{"formula": "Si(111):H (1 H per top Si)", "case": "etch step (*Si)SiCl3 + H2O(g) → *SiH + SiCl3(OH)(g) (H2O breaking the last Si-Si back bond), 1.15 nm² surface cell", "xc": "r2SCAN+rVV10", "remark": "not checked against measurements", "reactant adsorption energy (negative if bound) [eV]": -0.21, "overall reaction energy (isolated reactants to isolated products) [eV]": -0.67, "adsorbed product complex energy with respect to the isolated reactants [eV]": -0.96, "desorption energy of the gas-phase product [eV]": 0.29}
{"formula": "α-cristobalite SiO2(101) with single silanols (one OH per surface Si) at 4.9 per nm²", "case": "reaction O-Hf(C5H5)(NMe2)2* + H2O → O-Hf(C5H5)(NMe2)(OH)* + HNMe2 (co-reactant's ligand exchange; following O-H* + HfCp(NMe2)3 → O-Hf(C5H5)(NMe2)2* + HNMe2; the grafted Hf is bonded to one O of the surface), 1.63 nm² surface cell", "xc": "RPBE//r2SCAN+rVV10", "remark": "not checked against measurements", "adsorption energy before reaction (negative if bound) [eV]": -0.34, "reaction energy ΔE, separated reactants → separated products [eV]": -0.98, "product-complex energy relative to the separated reactants (products adsorbed, not yet desorbed) [eV]": -0.30, "product desorption energy [eV]": -0.67}
{"formula": "diamond(111), with one H on each top C atom", "case": "reaction C-H* + HfCl4 → C-HfCl3* + HCl (ligand exchange on a hydrogen-ended surface), 0.88 nm² cell", "xc": "r2SCAN+rVV10", "remark": "not checked against measurements", "adsorption energy before reaction (negative if bound) [eV]": -0.40, "reaction energy ΔE, separated reactants → separated products [eV]": 2.44, "product-complex energy relative to the separated reactants (products adsorbed, not yet desorbed) [eV]": 2.19, "product desorption energy [eV]": 0.24}
{"formula": "Si0.5Ge0.5(100) surface with OH on the Si atom and H on the Ge atom of every dimer, on alternating sides of the dimer row", "case": "etch step (*Ge)2(*GeH)Si(OH) + HCl(g) → (*Ge)2(*GeH)SiCl + H2O(g) (HCl replacing OH), Si site with initial bond lengths Si-O 1.66 Å and Si-Ge 2.39, 2.39, 2.46 Å, breaking the 1.66 Å bond, 1.22 nm² cell", "xc": "rev-vdW-DF2//r2SCAN+rVV10", "remark": "not checked against measurements; one random arrangement of the alloy", "reactant adsorption energy (negative if bound) [eV]": -0.45, "overall reaction energy (isolated reactants to isolated products) [eV]": -0.24, "adsorbed product complex energy with respect to the isolated reactants [eV]": -0.65, "desorption energy of the gas-phase product [eV]": 0.41}
{"formula": "HfF4(100) with a single extra HfF4 formula unit", "case": "ligand transfer F* + Si(CH3)4 → CH3* + SiF(CH3)3, which hands CH3 to the added Hf atom (originally bonded to 6 F), 1.52 nm² surface cell", "xc": "RPBE//r2SCAN+rVV10", "remark": "not checked against measurements", "adsorption energy before reaction (negative if bound) [eV]": 0.29, "overall reaction energy, separated reactants to separated products [eV]": 0.83, "final-state energy before desorption, relative to the separated reactants [eV]": 0.67, "E_des of the gaseous product [eV]": 0.16}
{"formula": "TiN(111), with a full layer of NH in the places of the next N", "case": "reaction N-H* + Hf(NMe2)4 → N-Hf(NMe2)3* + HNMe2 (first ligand exchange), 0.93 nm² cell", "xc": "RPBE//r2SCAN+rVV10", "remark": "not checked against measurements", "adsorption energy before reaction (negative if bound) [eV]": 0.79, "reaction energy ΔE, separated reactants → separated products [eV]": 1.15, "energy of reaction from isolated reactants to isolated products, at the best site identified [eV]": 0.61, "product-complex energy relative to the separated reactants (products adsorbed, not yet desorbed) [eV]": 2.58}
{"formula": "fluorinated rutile SnO2(110) surface with F coverage of 9.3 nm⁻²", "case": "ligand transfer F* + BCl3 → Cl* + BFCl2, which hands Cl to a top Sn atom (originally bonded to 5 O and 1 F), 1.29 nm² surface cell", "xc": "rev-vdW-DF2//r2SCAN+rVV10", "remark": "not checked against measurements; sensitive to the slab's thickness", "adsorption energy before reaction (negative if bound) [eV]": -0.32, "overall reaction energy, separated reactants to separated products [eV]": -0.81, "final-state energy before desorption, relative to the separated reactants [eV]": -1.04, "E_des of the gaseous product [eV]": 0.24}
{"formula": "otherwise H-passivated Ge(110) surface", "case": "reaction PH2C(CH3)3(g) → PH2* + C(CH3)3* (dissociative adsorption) at two bonded surface atoms (bare Ge and bare Ge), 1.36 nm² surface cell", "xc": "r2SCAN+rVV10", "remark": "not checked against measurements", "adsorption energy before reaction (negative if bound) [eV]": -1.37, "reaction energy ΔE, separated reactants → product [eV]": -1.49}
{"formula": "otherwise H-covered 4H-SiC(000-1) with bilayer steps", "case": "reaction C3H8(g) → CH(CH3)2* + H* (dissociative adsorption) at two neighbouring atoms of a step's edge (bare Si and bare Si), 2.62 nm² cell", "xc": "r2SCAN+rVV10", "remark": "not checked against measurements; a structure isn't fully relaxed; its electronic state is in doubt", "adsorption energy before reaction (negative if bound) [eV]": -0.31, "reaction energy ΔE, separated reactants → product [eV]": -2.43}
{"formula": "hydroxylated (0001) surface of hexagonal La2O3 with 10.0 OH groups per nm²", "case": "reaction O-H* + SiMe3(NMe2) → O-SiMe3* + HNMe2 (first ligand exchange), 1.20 nm² surface cell", "xc": "HSE06-D3(BJ)//r2SCAN+rVV10", "remark": "not checked against measurements", "adsorption energy before reaction (negative if bound) [eV]": -0.97, "reaction energy ΔE, separated reactants → separated products [eV]": -1.31, "product-complex energy relative to the separated reactants (products adsorbed, not yet desorbed) [eV]": -2.04, "product desorption energy [eV]": 0.73}
{"formula": "pristine RuAl(110) surface", "case": "etch step CCl4(g) → CCl3 (on 1 Ru) + Cl (on 1 Ru), where the CCl3 is held only through its Cl, with no bond from its C to the surface (CCl4 breaking its C-Cl bond), 1.00 nm² surface cell", "xc": "RPBE//r2SCAN+rVV10", "remark": "not checked against measurements; its electronic state is in doubt; r2SCAN+rVV10's magnetism here may be an artefact", "adsorption energy before reaction (negative if bound) [eV]": -0.19}
{"formula": "clean (001) surface of GaAs in the c(4×4)β structure", "case": "reaction Ga(CH3)3(g) → Ga(CH3)2* + CH3* (dissociative adsorption) at the two atoms of one dimer (bare As and bare As), dimer located midway along its block, lateral cell area 1.28 nm²", "xc": "RPBE//r2SCAN+rVV10", "remark": "not checked against measurements", "adsorption energy before reaction (negative if bound) [eV]": 0.21, "reaction energy ΔE, separated reactants → product [eV]": 0.13}
{"formula": "clean monoclinic HfO2(-111) surface", "case": "etch step CF3I(g) → CF3 (on 1 Hf and 1 O) + I (on 2 Hf) (CF3I breaking its C-I bond), 1.31 nm² surface cell", "xc": "RPBE//r2SCAN+rVV10", "remark": "not checked against measurements", "adsorption energy before reaction (negative if bound) [eV]": 0.32, "ΔE_rxn (separated reactants → product) [eV]": -1.29}
{"formula": "β-Si3N4(0001) with a mixed termination of 6.0 NH2 nm⁻² and 6.0 NH nm⁻²", "case": "etch step (*N)2(*NH)Si(CF3) + HCl(g) → (*N)2(*NH)SiCl + CHF3(g) (HCl replacing CF3), 1.50 nm² surface cell", "xc": "HSE06-D3(BJ)//r2SCAN+rVV10", "remark": "not checked against measurements", "reactant adsorption energy (negative if bound) [eV]": -0.22, "overall reaction energy (isolated reactants to isolated products) [eV]": -1.35, "adsorbed product complex energy with respect to the isolated reactants [eV]": -1.68, "desorption energy of the gas-phase product [eV]": 0.32}
{"formula": "bare Cu(111)", "case": "reaction H2 → H* + H* (dissociative adsorption), 0.88 nm² cell", "xc": "RPBE//r2SCAN+rVV10", "remark": "not checked against measurements", "adsorption energy before reaction (negative if bound) [eV]": 0.03, "reaction energy ΔE, separated reactants → product [eV]": 0.20, "ΔE_rxn from the separated reactants to the product, at the most favourable site found [eV]": -0.17}
{"formula": "fluorinated α-Al2O3(0001), with 15.3 F per nm²", "case": "ligand transfer F* + Sn(acac)2 → acac* + SnF(acac), which hands acac to a top Al atom (originally bonded to 3 O and 3 F), 1.37 nm² cell", "xc": "ωB97M-V//r2SCAN+rVV10", "remark": "not checked against measurements", "adsorption energy before reaction (negative if bound) [eV]": -0.72, "overall reaction energy, separated reactants to separated products [eV]": 1.16}
{"formula": "(010)-oriented β-Ga2O3 with a hydroxylated surface, 5.8 terminal and 5.8 bridge-bonded OH per nm²", "case": "reaction O-H* + SnMe4 → O-SnMe3* + CH4 (first ligand exchange), 1.37 nm² surface cell", "xc": "ωB97M-V//r2SCAN+rVV10", "remark": "not checked against measurements", "adsorption energy before reaction (negative if bound) [eV]": -0.64, "reaction energy ΔE, separated reactants → separated products [eV]": -1.01, "energy of reaction from isolated reactants to isolated products, at the best site identified [eV]": -1.13, "product-complex energy relative to the separated reactants (products adsorbed, not yet desorbed) [eV]": -1.26, "product desorption energy [eV]": 0.24}
{"formula": "wurtzite-phase ZnO(0001) ALD starting surface with 5.6 bridging hydroxyls (OH) per nm²", "case": "reaction O-GaMe2* + H2O → O-GaMe(OH)* + CH4 (co-reactant's ligand exchange; following O-H* + GaMe3 → O-GaMe2* + CH4; the grafted Ga is bonded to one O and one OH of the surface), 1.08 nm² surface cell", "xc": "HSE06-D3(BJ)//r2SCAN+rVV10", "remark": "not checked against measurements; the polar slab has an unscreened field", "adsorption energy before reaction (negative if bound) [eV]": -1.22, "reaction energy ΔE, separated reactants → separated products [eV]": -1.21, "energy of reaction from isolated reactants to isolated products, at the best site identified [eV]": -1.32, "product-complex energy relative to the separated reactants (products adsorbed, not yet desorbed) [eV]": -1.47, "product desorption energy [eV]": 0.26}
{"formula": "(0001)-oriented rhenium with a clean surface", "case": "etch step SF6(g) → 3 F (each on 1 Re) + SF3 (near the surface, with no covalent bond to it), where the SF3 is held as a cation (SF6 breaking its S-F bond), 1.05 nm² surface cell", "xc": "RPBE//r2SCAN+rVV10", "remark": "not checked against measurements", "adsorption energy before reaction (negative if bound) [eV]": 0.22, "ΔE_rxn (separated reactants → product) [eV]": -2.15}
{"formula": "bare Ir(111)", "case": "etch step NF3(g) → F (on 1 Ir) + NF2 (on 1 Ir) (NF3 breaking its N-F bond), 1.02 nm² cell", "xc": "r2SCAN+rVV10", "remark": "not checked against measurements", "adsorption energy before reaction (negative if bound) [eV]": -0.49, "ΔE_rxn (separated reactants → product) [eV]": -2.14}
{"formula": "(111)-oriented aluminum with a clean surface", "case": "etch step NF3(g) → F (on 1 Al) + NF2 (on 2 Al) (NF3 breaking its N-F bond), 1.10 nm² surface cell", "xc": "RPBE//r2SCAN+rVV10", "remark": "not checked against measurements", "adsorption energy before reaction (negative if bound) [eV]": 0.05, "ΔE_rxn (separated reactants → product) [eV]": -3.23}
{"formula": "Si(001)-(2×1):H surface, apart from the reacting sites", "case": "reaction SiHCl3(g) → SiHCl2* + Cl* (dissociative adsorption; SiHCl2 goes to the Si atom and Cl to the Ga atom) at the two atoms of one dimer (bare Si and bare Ga), 2.36 nm² surface cell", "xc": "rev-vdW-DF2//r2SCAN+rVV10", "remark": "not checked against measurements", "adsorption energy before reaction (negative if bound) [eV]": -0.41, "reaction energy ΔE, separated reactants → product [eV]": -1.45}